First-principles data

amorphous In-Ga-O with In:Ga = 1:1, O atom (bonded to 1 In and 2 Ga; 3.72 Å from the defect) (the lower in coupling of 2 such) at interstitial H (charge -1; as a hydroxyl; nearest metals In at 2.4 Å, Ga at 2.6 Å, In at 2.8 Å, Ga at 3.1 Å and Ga at 3.3 Å) / r2SCAN (remark: such values missed their lab check; a learned potential made the glass; metals trap two of the electrons, and in HSE06 such forms are almost never as stable as charge +1) / ¹⁷O quadrupolar coupling constant C_Q 4.09 MHz / asymmetry parameter η of the electric field gradient tensor 0.02
gaseous Sb(OEt)2, name: diethoxoantimony / binary-encounter-Bethe (BEB) theory on G0W0 levels//ωB97X-D3(BJ) (remark: not checked against measurements) / total electron ionization cross section at 8 eV 0.0632 Å² / total electron ionization cross section at 10 eV 0.393 Å² / total electron ionization cross section at 12 eV 1.17 Å² / total electron ionization cross section at 15 eV 3.13 Å² / total electron ionization cross section at 20 eV 7.46 Å² / total electron ionization cross section at 30 eV 13.8 Å²
short-circuited IrO2(100)/Hf0.5Zr0.5O2(001)/IrO2(100) capacitor with a polar Pca2_1 film and O-terminated electrodes, 8 cation planes thick, ordered alloy, rutile IrO2 strained to fit the film, abrupt single-domain model, polarization counted from cubic fluorite, with 1 O removed for each outermost cation at its top interface, polarized away from the top interface / spin-polarized r2SCAN+rVV10 on geometries relaxed without spin (remark: not checked against measurements; an electrode reconstructed; the reference film became distorted at an interface; includes any change in the interface's reconstruction) / relative formation energy ΔE_f (stoichiometric interface as zero, O2 reservoir at 0 K, uncorrected) 3.13 eV per O removed
titanium diboride (P6/mmm), substitutional gallium impurity at the boron site, rich limits set by the pure elements or spontaneous vacancies, ignoring other compounds / RPBE on r2SCAN geometries (remark: not checked against measurements; may not be converged with the cell's size) / heat of solution of bulk gallium at the Ti-rich limit 2.65 eV / heat of solution of bulk gallium at the B-rich limit 4.20 eV
dimethylamine on a pristine TiC(100) surface, coverage 0.82 per nm², intact / rev-vdW-DF2 (remark: the same calculation in r2SCAN+rVV10 missed its lab check) / binding energy to the surface (negative if bound) -1.05 eV
V_Ge near the interface of HfO2-capped SiO2 on Si0.75Ge0.25(001) strained to Si, 1.7 Å into the Si0.75Ge0.25 from interface 4, the lower (001) face of Si0.75Ge0.25 against SiO2, at a site bonded to 4 Si / r2SCAN (remark: one site in one model; one charge is only metastable; the defect moves or rebonds away from this site; includes a wider rearrangement of the stack; the same calculation in HSE06 missed its lab check) / energy of the +1/0 transition level relative to the valence-band edge of Si0.75Ge0.25 -1.13 eV / energy of the 0/-2 transition level relative to the valence-band edge of Si0.75Ge0.25 0.96 eV / energy of the -1/-2 transition level relative to the valence-band edge of Si0.75Ge0.25 0.97 eV
amorphous In-Ga-Zn-O (In:Ga:Zn = 1:2:1), O atom (bonded to 3 In and 1 Ga; 3.44 Å from the defect) at an O vacancy (charge 0; the missing O was bonded to 1 In and 2 Zn; nearest metals Zn at 1.6 Å, In at 1.6 Å, Zn at 1.9 Å, Ga at 3.4 Å and Ga at 3.6 Å) / r2SCAN (remark: such values missed their lab check; a learned potential made the glass) / ¹⁷O quadrupolar coupling constant C_Q 2.07 MHz / asymmetry parameter η of the electric field gradient tensor 0.55
TiN(111), with a full layer of NH in the places of the next N, reaction N-TiCl3* + H → N-TiCl2* + HCl (ligand's removal by a hydrogen atom; following N-H* + TiCl4 → N-TiCl3* + HCl; the grafted Ti is bonded to one N and two NH of the surface), 0.93 nm² cell / r2SCAN+rVV10 (remark: not checked against measurements) / ΔE‡ (from the adsorbed state) 0.04 eV / transition-state energy relative to the separated reactants -0.10 eV / reverse barrier from the adsorbed products 1.86 eV / ΔE‡_overall, largest rise from any state to a subsequent one, desorption step included 0.46 eV
fluorinated (001) surface of monoclinic HfO2 with a bridging F coverage of 7.6 nm⁻², surface Hf atom (bonded to 4 O and 2 F, and to N of the adsorbate; 0.9 Å below the adsorbate-free surface's top heavy atom) beside intact adsorbed SiMe2(NMe2)2, coverage 0.95 per nm² / PBEsol ΔSCF on r2SCAN+rVV10 geometries (remark: its lab check passed, but had no case like this; one of several forms of this termination; the surface is metastable, as it has a lower form; less sure for a transition metal in a compound) / hafnium 4f7/2 core-electron binding energy shift (ΔCEBE) from the same level in the substrate 0.09 eV
c-boron nitride, substitutional carbon impurity at the nitrogen site adjacent to a substitutional carbon impurity at the boron site, charge +1, spin 1/2, about Cs symmetry, nucleus: N with 4 B at 1.54 to 1.59 Å, 2.59 Å from the atom with the most spin, mean of 2 alike / HSE06 / isotropic hyperfine parameter A_iso of ¹⁴N 3.94 MHz / ¹⁴N anisotropic hyperfine constant b (A∥ = a + 2b) 3.39 MHz / C_Q(¹⁴N) 0.49 MHz / η_Q 0.25 / net unpaired spin inside the atomic Voronoi polyhedron 0.051 electrons / s-orbital spin population in the atom's PAW sphere 0.002 electrons
the reaction H2* → 2 H* on Ru(0001) precovered with 3.9 C2H5 per nm², 1.02 nm² cell / harmonic transition-state theory on optB88-vdW//rev-vdW-DF2 (remark: the same calculation in rev-vdW-DF2 missed its lab check on clean surfaces' barriers; any barrier to entering the layer is left out) / log10(reaction probability per collision from the gas) at 300 °C, site blocking by the layer ignored 0.0
Ni3Si (Pm-3m), Cl trapped at a vacancy of Ni, Cl next to 4 Ni and 4 Si / PBEsol on rescaled r2SCAN geometries (remark: not checked against measurements; the small cell strains the interstitial, raising its energy) / vacancy trapping energy of interstitial chlorine neglecting zero-point energy (positive when trapping is favorable) 4.27 eV / trapping energy of interstitial chlorine at the vacancy (positive if trapping is favourable, including r2SCAN zero-point energy) 4.29 eV
titanium disilicide (Fddd), phosphorus in an interstitial position, most stable site, P takes a site of Si and pushes that atom out, P next to 5 Ti and 9 Si, host Si displaced off the lattice sites, P taken from PH3 with release of H2 / r2SCAN (remark: not checked against measurements; the lowest interstitial has a host atom off its site, which may take a high barrier to reach; in the undisturbed crystal it would dissolve less, bind to vacancies more strongly and perhaps move faster) / heat of solution without zero-point correction 2.03 eV / zero-point-corrected energy of solution ΔE_sol 1.84 eV
adsorbate-free β-Si3N4(10-10), surface N atom (bonded to 3 Si; 2.0 Å below the adsorbate-free surface's top heavy atom; one of 2 alike) beside reacted AlMe3 (split into CH3Al (on N) and 2 × CH3 (on Si)), coverage 0.76 per nm² / r2SCAN on r2SCAN+rVV10 geometries (remark: other products may be lower) / ground-state partial charge on N from Bader analysis -2.32 e / Bader charge of N with the core hole (hole charge included) -1.74 e
BiSbTe3 (P2/m), substitutional indium impurity at the bismuth site, an ordered alloy / DD-RSH-CAM (remark: a further charge may be stable; this method missed its lab check) / sole stable charge state 0.00 e
BN in the cubic F-43m structure with 6.25% of the B atoms replaced by Sn (5.3×10²¹ cm⁻³), periodic array of neutral dopants, at the undoped r2SCAN lattice, no spin-orbit coupling / r2SCAN (remark: the same calculation in HSE06 missed its lab check) / Drude effective mass of the dopant-free host with as many conduction electrons, modelled with rigid bands 0.481 m0 / unscreened plasmon energy of the undoped host at matched electron density in the rigid-band approximation (RBA) 3.90 eV